DFT results

At the r²SCAN level, a neutral Ni vacancy (11-fold site) in Ta2Ni5 (C2/c) (28-atom cell) shows a mean outward shift of the defect site's first shell of neighbours of -0.035 Å and a largest shift of a host atom of 0.134 Å.
At the r²SCAN level, a Hf_Zr⁰ center in HfZrIr₄Zn₂ (P4/mmm, tetragonal) (32 atoms/cell) shows a mean outward shift of the defect site's first shell of neighbours of -0.010 Å and a largest shift of a host atom of 0.010 Å.